Computed values

At the LDA (VWN) level, tetragonal GeP (remark: doubtful: it includes the strain energy of another functional's geometry) shows an energy relative to the P-3m1 structure of -22.46 meV/atom.
According to WC, La2O3 [R-3c] (remark: doubtful: it includes the strain energy of another functional's geometry) has an energy relative to the P-3m1 structure of 54.50 meV/atom.
According to N12, SrAg2Se2 [R-3m] has an energy relative to the P-3m1 structure of 77.19 meV/atom.